Calculated properties

At the revTPSS level, Sr2HfTiO6 in I4/m (remark: doubtful: it includes the strain energy of another functional's geometry) shows an E_f of -3.29 eV per atom.

At the PET-OMAD-S (machine-learned potential) level, ordered Hf0.5Zr0.5O2 in P-4m2 (under uniaxial strain of -1.5% in the [001] direction, other dimensions fixed) (remark: without LO-TO splitting) shows a maximum zone-center phonon frequency (no LO-TO splitting) of 656 cm⁻¹.

At the PBE+D3(BJ) level, AlB7N8 in Cmm2 (-1% uniaxial strain along [100]) shows a longest Al bond length in the first coordination shell of 1.697 angstrom and a strain averaged over the two transverse directions of 0.143 %.

At the SevenNet-0 (machine-learned potential) level, GaAlAsSb in P3m1 shows a C44 of 20.23 GPa.